First-principles data

ScGa2AlN4 in P-42m by LDA => electron effective mass m* 0.28 m_0
YSc2InN4 in Pmm2 by PBE => electron effective mass m* 0.27 m_0
YScIn2N4 in Pm by PBEsol => electron effective mass m* 0.24 m_0
Ge2HfN4 in Pm by PBE => electron effective mass m* 0.30 m_0
Pb3Zn2SeTe4 in C2/m by r²SCAN => electron effective mass m* 0.27 m_0
ordered Sn0.5Si0.5O2 in P2, +2.4% biaxial strain parallel to (010), zero out-of-plane strain by r²SCAN => electron effective mass m* 0.50 m_0
InGaScAlO6 in Cm, -1.2% equibiaxial strain in (001) by PBE => electron effective mass m* 0.35 m_0
ordered Hf0.25Zr0.75O2 in Amm2 by PBE => electron effective mass m* 0.81 m_0
marcasite-type iron diphosphide by PBEsol => electron effective mass m* 1.17 m_0
KBiTi2O6 in Pmm2 by LDA => electron effective mass m* 0.97 m_0
Sr2HfPbO6 in I4/m, on the lattice of Sr2HfSnO6 by r²SCAN => electron effective mass m* 0.41 m_0
Ga4Al3As7 in Cm, -1.2% equibiaxial strain in (100) by LDA (remark: doubtful) => electron effective mass m* 0.07 m_0
manganese dichloride (MnCl2), nanosheet by PBEsol => electron effective mass m* 1.38 m_0
YScInN3 in P-3m1, P-3m1-ordered, unlike-pair fraction 33% by PBEsol => electron effective mass m* 0.48 m_0
Ba2ScTaO6 in Pmm2, uniaxial strain ε = +3% along [100] by PBEsol (remark: doubtful) => electron effective mass m* 0.45 m_0
Sr2ZrTiO6 in P4/mmm by r²SCAN (remark: doubtful) => electron effective mass m* 0.74 m_0
HfZrTi2O8 in C222, uniaxial [010] strain of +3%, laterally clamped by r²SCAN (remark: doubtful) => electron effective mass m* 0.91 m_0
tungstic oxide (WO3) in P4/nmm, -0.5% equibiaxial strain in (100) by PBEsol (remark: doubtful) => electron effective mass m* 0.24 m_0; vs expt.: unstrained WO3 (P21/c): electron mass 0.9 m_e (298 K, approximate value)
ordered Sn1.5Ge1.5N4 in C2 by RPBE => electron effective mass m* 0.13 m_0
CsBrF in I4/mmm, -1.5% equibiaxial strain in (001) by PBE => electron effective mass m* 1.43 m_0
Sc3InN4 in Cmmm, -2% uniaxial strain along [001] by revPBE => electron effective mass m* 0.30 m_0
Li2VNbO6 in R3 by r²SCAN (remark: doubtful) => electron effective mass m* 2.24 m_0
MoSSe, nanosheet by LDA (remark: doubtful) => electron effective mass m* 0.68 m_0
rubidium hexafluoroarsenate (RbAsF6) in R-3 by LDA => electron effective mass m* 0.82 m_0
YScN2 in P-4m2 by PBEsol => electron effective mass m* 0.75 m_0
Li2BaMgP2O8 in P-3 by r²SCAN => electron effective mass m* 0.47 m_0
Ba2In2O5 in Ima2, +2% uniaxial strain along [100], other dimensions held by WC => electron effective mass m* 0.23 m_0
Rb2AgInCl6 double perovskite in Fm-3m by mBJ => electron effective mass m* 0.41 m_0
barium zinc tungstate (Ba2ZnWO6) in Fm-3m, uniaxial strain ε = +1.2% along [110] by PBEsol (remark: doubtful) => electron effective mass m* 1.43 m_0
Al2InGaO6 in R3 by GLLB-SC => electron effective mass m* 0.36 m_0
Cd3HgZn2Se6 in Cm, in the Cd3HgZn2S6 lattice by LAK => electron effective mass m* 0.14 m_0
HfGeO4 in I41md by PBE => electron effective mass m* 0.33 m_0